Computed values

With r2SCAN, we obtain for B on Ga's site next to interstitial N in wurtzite GaN (P63mc) (charge +3, Cs symmetry, local vibrational mode: the 11th highest of 13, in a phonon gap) (remark: its lab check passed, but had no case like this) an isotopic shift in harmonic frequency on replacing the defect's ¹⁴N with ¹⁵N of -1.8 1/cm and an isotopic shift Δν in the harmonic approximation (¹⁰B relative to ¹¹B at the B atom of the defect) of 1.6 1/cm.
With r2SCAN, we obtain for a Ti-for-Hf substitution neighboring H in an interstitial position in polar orthorhombic hafnium dioxide (Pca2_1, No. 29) (charge 0, C1 symmetry, local vibrational mode: the 2nd highest of 3, a bend or wag of H across its bond to O) a harmonic isotopic shift on replacing ¹⁶O with ¹⁸O at a site 0.97 Å from the defect's H of -1.1 1/cm.
Calculations on a Cl-for-S substitution neighboring H in an interstitial position in molybdenite (molybdenum(IV) sulfide) (P6_3/mmc, No. 194) (2H polytype, at the measured lattice, charge -1, Cs symmetry, local vibrational mode: the 4th highest of 4, mostly of atoms other than the defect's H, in a phonon gap) with r2SCAN (remark: its lab check passed, but had no case like this) yield a ³⁵Cl→³⁷Cl isotope shift of the harmonic frequency at one Cl atom 2.08 Å from the defect's H of -4.3 1/cm.
Calculations on Al on Si's site next to B on Si's site in 3C-SiC (F-43m) (3C polytype, charge -1, Cs symmetry, local vibrational mode: the highest of 2, mainly a stretch of C-B, in a phonon gap) with r2SCAN (remark: its lab check passed, but had no case like this) yield an isotopic shift Δν in the harmonic approximation (¹⁰B relative to ¹¹B at the B atom of the defect) of 6.0 1/cm and a Δν_harm (¹²C→¹³C, one C at 1.73 Å from defect B) of -15.9 1/cm.
With r2SCAN, we obtain for a Mo-for-In substitution neighboring an O interstitial in c-indium sesquioxide (charge 0, C1 symmetry, local vibrational mode: the 2nd highest of 6) (remark: its lab check passed, but had no case like this) a ν_harm(¹⁸O) − ν_harm(¹⁶O) for isotopic substitution of the defect O of -6.4 1/cm and a change in harmonic vibrational wavenumber when one ¹⁶O located 2.39 Å from the defect's oxygen is replaced by ¹⁸O of -14.7 1/cm.
Calculations on an O-for-As substitution in B3 aluminium arsenide (charge -1, Cs symmetry, local vibrational mode: the 7th highest of 8, mostly of atoms other than the defect's O, in a phonon gap) with r2SCAN (remark: its lab check passed, but had no case like this) yield a ν_harm(¹⁸O) − ν_harm(¹⁶O) for isotopic substitution of the defect O of -0.9 1/cm.
Calculations on N on O's site next to interstitial H in α-quartz GeO2 (P3121) (charge 0, C1 symmetry, local vibrational mode: the highest of 3, mainly a stretch of N-H) with r2SCAN yield a deuterium isotopic shift Δν in the harmonic approximation (D substituted for the defect H) of -920.9 1/cm, a harmonic frequency ratio r = ω(H)/ω(D) for deuterium substitution of the defect's hydrogen of 1.369 and an isotopic shift in harmonic frequency on replacing the defect's ¹⁴N with ¹⁵N of -7.4 1/cm.
With r2SCAN, we obtain for an Al-for-Zr substitution neighboring a C-for-O substitution in monoclinic zirconium oxide (P2_1/c, No. 14) (charge +1, at a 3-fold site of O, C1 symmetry, local vibrational mode: the only one, an asymmetric O-C-Al stretch) (remark: its lab check passed, but had no case like this) a harmonic isotopic shift Δν relative to ¹²C on ¹³C labeling of the defect's C atom of -25.7 1/cm and a harmonic isotopic shift on replacing ¹⁶O with ¹⁸O at a site 1.43 Å from the defect's C of -9.9 1/cm.
With r2SCAN, we obtain for a C-for-As substitution neighboring H in an interstitial position in c-boron monoarsenide (charge 0, C3v symmetry, local vibrational mode: the 8th highest of 9, 2-fold degenerate, in a phonon gap) (remark: its lab check passed, but had no case like this) a deuterium isotopic shift Δν in the harmonic approximation (D substituted for the defect H) of -11.7 1/cm, a harmonic frequency ratio r = ω(H)/ω(D) for deuterium substitution of the defect's hydrogen of 1.028 and a harmonic isotopic shift Δν relative to ¹²C on ¹³C labeling of the defect's C atom of -5.8 1/cm.
With r2SCAN, we obtain for N on O's site next to Si on La's site in hexagonal La2O3 (P-3m1) (charge +3, at a 4-fold site of O, C1 symmetry, local vibrational mode: the 5th highest of 5, shared by the defect's N and Si) (remark: its lab check passed, but had no case like this) an isotopic shift in harmonic frequency on replacing the defect's ¹⁴N with ¹⁵N of -14.0 1/cm and an isotopic shift Δν in the harmonic approximation (³⁰Si relative to ²⁸Si at the Si atom of the defect) of -5.6 1/cm.
Calculations on N on S's site next to a vacancy of S in 2H-WS2 (P63/mmc) (2H polytype, at the measured lattice, charge +1, C3v symmetry, local vibrational mode: the 2nd highest of 2) with r2SCAN yield an isotopic shift in harmonic frequency on replacing the defect's ¹⁴N with ¹⁵N of -12.2 1/cm.
With r2SCAN, we obtain for a N-for-O substitution neighboring a Na-for-Mg substitution in rock-salt magnesia (charge +4, Cs symmetry, local vibrational mode: the 2nd highest of 3) (remark: its lab check passed, but had no case like this) an isotopic shift in harmonic frequency on replacing the defect's ¹⁴N with ¹⁵N of -14.9 1/cm.
Calculations on a B-for-Al substitution neighboring a C-for-N substitution in wurtzite aluminium nitride (charge +2, Cs symmetry, local vibrational mode: the 2nd highest of 2) with r2SCAN yield an isotopic shift Δν in the harmonic approximation (¹⁰B relative to ¹¹B at the B atom of the defect) of 27.3 1/cm.
Calculations on Be on C's site next to interstitial H in C (Fd-3m) (charge 0, Cs symmetry, local vibrational mode: the 2nd highest of 3) with r2SCAN (remark: may depend on the cell's size and k-points) yield a deuterium isotopic shift Δν in the harmonic approximation (D substituted for the defect H) of -513.7 1/cm, a harmonic frequency ratio r = ω(H)/ω(D) for deuterium substitution of the defect's hydrogen of 1.308 and a Δν_harm (¹²C→¹³C, one C at 1.10 Å from defect H) of -6.9 1/cm.
With r2SCAN, we obtain for an As-on-Ga antisite defect neighboring a B-for-Ga substitution in zinc-blende gallium(III) arsenide (charge +1, Cs symmetry, local vibrational mode: the 3rd highest of 3) an isotopic shift Δν in the harmonic approximation (¹⁰B relative to ¹¹B at the B atom of the defect) of 22.2 1/cm.
Calculations on a Si-for-In substitution neighboring H in an interstitial position in CuAu-type In0.5Ga0.5As (In and Ga in alternate (001) planes (the real alloy is mostly random), charge 0, Cs symmetry, local vibrational mode: the highest of 5, mainly a stretch of Si-H) with r2SCAN yield a deuterium isotopic shift Δν in the harmonic approximation (D substituted for the defect H) of -546.0 1/cm, a harmonic frequency ratio r = ω(H)/ω(D) for deuterium substitution of the defect's hydrogen of 1.394 and an isotopic shift Δν in the harmonic approximation (³⁰Si relative to ²⁸Si at the Si atom of the defect) of -1.9 1/cm.
With r2SCAN, we obtain for a N-for-Te substitution in cubic zinc telluride (charge -1, Td symmetry, local vibrational mode: the highest of 2, 3-fold degenerate) an isotopic shift in harmonic frequency on replacing the defect's ¹⁴N with ¹⁵N of -15.9 1/cm.
With r2SCAN, we obtain for a Cu-for-Zn substitution neighboring a Si-for-Zn substitution in B4 zinc(II) oxide (charge +1, C1 symmetry, local vibrational mode: the 4th highest of 6, mostly of atoms other than the defect's Si) (remark: its lab check passed, but had no case like this) an isotopic shift Δν in the harmonic approximation (³⁰Si relative to ²⁸Si at the Si atom of the defect) of -1.1 1/cm.
Calculations on a N-for-O substitution neighboring a Sr-for-La substitution in rhombohedral lanthanum aluminum oxide (charge +2, C1 symmetry, local vibrational mode: the highest of 3 found about its light atoms) with r2SCAN (remark: its lab check passed, but had no case like this) yield an isotopic shift in harmonic frequency on replacing the defect's ¹⁴N with ¹⁵N of -10.6 1/cm.
Calculations on a Cl-for-Se substitution neighboring H in an interstitial position in zinc-blende ZnSe (F-43m, No. 216) (charge 0, C2v symmetry, local vibrational mode: the highest of 4, an asymmetric Zn-H-Zn stretch) with r2SCAN (remark: rough, as the stretch pulls hard on its neighbours) yield a deuterium isotopic shift Δν in the harmonic approximation (D substituted for the defect H) of -471.3 1/cm and a harmonic frequency ratio r = ω(H)/ω(D) for deuterium substitution of the defect's hydrogen of 1.410.
With r2SCAN, we obtain for a Si-for-Ga substitution neighboring a Zn-for-Ga substitution in beta-gallia (C2/m, No. 12) (charge +1, at a 4-fold site of Ga, C1 symmetry, local vibrational mode: the 4th highest of 4, mostly of atoms other than the defect's Si) (remark: its lab check passed, but had no case like this; may lie within the host's longitudinal optical band) an isotopic shift Δν in the harmonic approximation (³⁰Si relative to ²⁸Si at the Si atom of the defect) of -2.1 1/cm.
Calculations on O on P's site next to a vacancy of Ga in zinc-blende GaP (F-43m) (charge -2, C3v symmetry, local vibrational mode: the highest of 2, 2-fold degenerate) with r2SCAN (remark: the cell may be too small) yield a ν_harm(¹⁸O) − ν_harm(¹⁶O) for isotopic substitution of the defect O of -20.7 1/cm.
Calculations on a C-for-N substitution neighboring a N-on-O antisite defect in sinoite (disilicon dinitride oxide) (charge +2, C1 symmetry, local vibrational mode: the highest of 2, mainly a stretch of N-C) with r2SCAN (remark: its lab check passed, but had no case like this) yield an isotopic shift in harmonic frequency on replacing the defect's ¹⁴N with ¹⁵N of -19.7 1/cm, a harmonic isotopic shift Δν relative to ¹²C on ¹³C labeling of the defect's C atom of -30.6 1/cm and an isotopic shift Δν in the harmonic approximation (³⁰Si relative to ²⁸Si at a site 1.77 Å from the N of the defect) of -0.9 1/cm.
With r2SCAN, we obtain for O on Se's site next to a vacancy of W in 2H-WSe2 (P63/mmc) (2H polytype, at the measured lattice, charge -2, C1 but nearly Cs symmetry, local vibrational mode: the highest of 3) (remark: the ground state's spin is unsure) a ν_harm(¹⁸O) − ν_harm(¹⁶O) for isotopic substitution of the defect O of -32.2 1/cm.
With r2SCAN, we obtain for a C-for-O substitution neighboring a Zn-for-Al substitution in alpha-aluminium oxide (R-3c, No. 167) (charge +2, C1 symmetry, local vibrational mode: the 2nd highest of 2, an asymmetric O-C-O stretch) (remark: its lab check passed, but had no case like this) a harmonic isotopic shift Δν relative to ¹²C on ¹³C labeling of the defect's C atom of -17.6 1/cm.